Computed values

Task: estimate the MACE-MPA-0 (machine-learned potential) result for Co2PtNiSi4 in Pm.
Answer: formation energy -0.57 eV/atom